[r²SCAN] monoclinic Fe₂Ni (C2/m): C11 = 257 GPa, C12 = 178 GPa, C13 = 107 GPa, C22 = 200 GPa, C23 = 189 GPa, C33 = 261 GPa
[r²SCAN + spin-orbit coupling] monoclinic C₇H₅N₃OS (P2₁/c): VB spin splitting = 0.00 meV, α (VB spin splitting) = 0.00 eV Å, conduction band spin-splitting energy = 0.00 meV, spin-splitting coefficient α for conduction electrons = 0.00 eV Å
[r²SCAN] K2SO3 (P-3m1): avg. Bader vol. (K) = 19.7 Å^3, avg. Bader vol. (S) = 14.8 Å^3, avg. Bader vol. (O) = 17.4 Å^3
[r²SCAN] SrSiO3 (P212121): Pugh ratio (K/G) = 1.71, longitudinal sound velocity = 5.47 km/s, transverse wave speed c_T = 3.13 km/s, average acoustic velocity = 3.48 km/s, characteristic Debye temperature Θ = 428 K, minimal lattice thermal conductivity (k_min) = 1.1 W m-1 K-1
[r²SCAN+U] monoclinic K₃Ra₂UO₆ (C2/m): d_NN(U–O) = 2.19 Å, d_NN(K–O) = 2.70 Å, d_NN(Ra–O) = 2.76 Å
[r²SCAN+rVV10] cubic Cs₆RaCl₈ (Fm3̄m): avg. Bader vol. (Cs) = 39.8 Å^3, avg. Bader vol. (Ra) = 31.8 Å^3, avg. Bader vol. (Cl) = 39.2 Å^3
[r²SCAN] trigonal MgCdPdF₆ (P3̄1c): avg. Bader vol. (Mg) = 4.5 Å^3, avg. Bader vol. (Cd) = 14.5 Å^3, avg. Bader vol. (Pd) = 15.1 Å^3, avg. Bader vol. (F) = 14.1 Å^3
[r²SCAN] tetragonal Sc₄HfRu₅ (P4/mmm): n(Sc 3d) per atom summed over filled states = 1.8, DOS-weighted average of E − E_F over occupied Sc 3d states = -1.79 eV, n(Hf 5d) per atom summed over filled states = 2.9, DOS-weighted average of E − E_F over occupied Hf 5d states = -2.47 eV, n(Ru 4d) per atom summed over filled states = 7.5, DOS-weighted average of E − E_F over occupied Ru 4d states = -1.75 eV
[r²SCAN] hexagonal SrZn₆Ga₄ (P6̄m2): width of the energy range where the principal components of Re ε differ in sign = 0.00 eV, average interband dielectric loss factor ε″ over the 800–2500 nm band = 74
[r²SCAN] cubic TaWFe₄ (F4̄3m): magnetic moment on the tantalum atom = -0.13 Bohr magnetons, magnetic moment on the tungsten atom = 0.25 Bohr magnetons, magnetic moment on the iron atom = 2.49 Bohr magnetons
[r²SCAN] tetragonal BaPd₂In₂Ga (P4/mmm): imaginary part of the interband dielectric function at 3 eV = 7.1, imaginary part of the interband dielectric function at 5 eV = 5.2
[HSE06] monoclinic Tl₂ZrBr₄Cl₂ (C2/m): calculated energy band gap = 3.66 eV
[r²SCAN] VCo4Al5 (P4/mmm): maximum spin moment within an atomic sphere = 1.60 Bohr magnetons
[r²SCAN] orthorhombic Sc₅HfGa₆ (Immm): imaginary part of the interband dielectric function at 0.5 eV = 33, imaginary part of the interband dielectric function at 0.75 eV = 25, imaginary part of the interband dielectric function at 1 eV = 28, imaginary part of the interband dielectric function at 1.25 eV = 35, imaginary part of the interband dielectric function at 1.5 eV = 38, imaginary part of the interband dielectric function at 2 eV = 26
[r²SCAN+rVV10] hexagonal RbMgCl₃ (P6₃/mmc): Pugh ratio (K/G) = 1.72, longitudinal sound velocity = 4.26 km/s, transverse wave speed c_T = 2.44 km/s, average acoustic velocity = 2.71 km/s, characteristic Debye temperature Θ = 275 K, minimal lattice thermal conductivity (k_min) = 0.59 W m-1 K-1
[r²SCAN] tetragonal YPtSi₃ (I4mm): CIELAB lightness L* = 79, CIE 1976 a* coordinate = 2, b* value = -2, CIELAB chroma = 3